When TS1 for In-As hydrolysis of In(OH)2(H2O)-AsH2 (InAs cluster model) in water (6 further explicit waters, in pure water, hydrolysis; at this point: 2 H transfers) is calculated with ωB97M-V/SMD//B3LYP-D4, the Wiberg bond index of the In–As bond to the leaving group is 0.77, the IAO charge on the central In atom is 1.40 e and the partial charge on the leaving arsenic from intrinsic atomic orbital analysis is 0.10 e.